r2SCAN+rVV10 gives Rb2PbMgCl6 in Fm-3m a ΔE(VB1–VB2) of 0.55 eV.
r2SCAN predicts that orthorhombic calcium zinc tin oxide (CaZnSnO4) in Imma, no. 74 has a ΔE(VB1–VB2) of 0.20 eV.
r2SCAN+rVV10 predicts that monoclinic Fr2(OH)Cl in P2_1/m, no. 11 has a ΔE(VB1–VB2) of 0.00 eV.
r2SCAN+rVV10 predicts that orthorhombic lead iodate (Pb(IO3)2) in Pbcn, no. 60 has a ΔE(VB1–VB2) of 0.00 eV.